Crystal, Space group, Case, Method, Remark, Result
Sc2SSe2, Immm, -, DFT (LDA), -, average volume per atom 21.5 Å³/atom
KAlTe2, C2/c, -, r2SCAN+D3(BJ), -, ΔHf -0.93 eV/atom
Ga4Al2N4SbP, "Cm, monoclinic", (100)-plane biaxial strain: +3%, DFT (PBEsol), -, softest optical mode frequency at q = 0 (negative if unstable) 88.37 cm-1
CsNa2Bi, "R-3m, rhombohedral", -, DFT (LDA), doubtful: it relaxed to a cell whose proportions differ from the given one's by over 8%, ΔHf -0.46 eV/atom
Au2CS3, "P21/m, monoclinic", -, r2SCAN+D3(BJ), -, softest optical mode frequency at q = 0 (negative if unstable) 20.77 cm-1
LuAl, "Pm-3m, cubic", "ε_[001] = +1.6%, uniaxial", DFT (r2SCAN), doubtful; without LO-TO splitting, highest phonon wavenumber at q = 0 (without LO–TO splitting) 242 cm-1
GaB2NAs2, P3m1, -, DFT (r2SCAN), -, bulk elastic modulus 146 GPa
α-Ta2C, "P-3m1, trigonal", (11-20)-plane biaxial strain: +0.8%, DFT (r2SCAN), -, εzz (z normal to the (11-20) plane) -0.510 %
Hf3Te2, "I4/mmm, tetragonal", -, optB88-vdW, -, electronic density of states near the Fermi level (within about 0.2 eV) 0.510 states/eV per atom
MgLiCuZn, "F-43m, cubic", -, vdW-DF3-opt1, -, electronic density of states near the Fermi level (within about 0.2 eV) 0.308 states/eV per atom; average band velocity magnitude at EF 10.87 10⁵ m/s
Na2BeGeSe3S, "P1, triclinic", (001)-plane biaxial strain: +1.5%, DD-RSH-CAM, -, calculated minimum direct band gap 3.773 eV
KCoSe2, R-3m, -, DD-RSH-CAM, -, calculated band-gap energy 2.01 eV
ScAgGa, P-6m2, +0.75% uniaxial strain along [1-100], hybrid DFT (HSE06), -, average volume per atom 18.7 Å³/atom
InAl2P2Sb, P3m1, -, DFT (r2SCAN), -, electronic density of states near the Fermi level (within about 0.2 eV) 0.063 states/eV per atom
Cs2PbZn2Se4, C2/m, -, MACE-MPA-0+D3(BJ) (machine-learned potential), -, average volume per atom 30.4 Å³/atom
Ba2LaNbO6, "I4/m, tetragonal", "ε_[100] = +0.8%, uniaxial", hybrid DFT (HSE06), -, calculated band-gap energy 4.59 eV